Computed values

Calculations on the gas-phase reaction RuO4 + Si(OH)3(Si(OH)3) → RuO2(OSi(OH)3)2 (second reactant: a molecular model of an oxygen vacancy, which is an Si-Si bond; surface modeled: silica) with PW6B95-D3(BJ)//ωB97X-D3(BJ) (remark: not checked against measurements) yield a H(products) − H(reactants) at 298 K of -496.0 kJ mol⁻¹.

With PBE0-D3(BJ)//ωB97X-D3(BJ), we obtain for the gas-phase oxidative addition Ir(MeCp) + CH3CH2I → Ir(C2H5)(MeCp)I (remark: the same calculation in ωB97M-V missed its lab check on transition metals' reaction enthalpies; strong spin-orbit coupling is left out) a H(products) − H(reactants) at 298 K of -387.9 kJ mol⁻¹.

Calculations on the gas-phase reaction Hf(CH3)2Cp2 → Hf(CH3)2Cp + Cp with optB88-vdW//PBE0-D3(BJ) (remark: not checked against measurements) yield a 298 K enthalpy of reaction of 415.4 kJ mol⁻¹.

With r2SCAN-D4//ωB97X-D3(BJ), we obtain for the homogeneous gas reaction in which Ta(CH3)3Cl2 and Si2H6 swap ligands to yield TaH(CH3)2Cl2 and CH3SiH2SiH3 (remark: not checked against measurements) a H(products) − H(reactants) at 298 K of -1.2 kJ mol⁻¹.